Calculated properties

Ag₃AlP₂ (Ibam) by r2SCAN+rVV10 -> net magnetization 0.00 μB/atom
Ca₂O₈P₂Pd (C2/m) by r²SCAN -> net magnetization 0.00 μB/atom
Fe₄Ni₃PtSi₁₆ (I4/mmm) by r²SCAN -> net magnetization 0.00 μB/atom
AsCrO₃ScSr₂ (P4/nmm) by r²SCAN -> net magnetization 0.00 μB/atom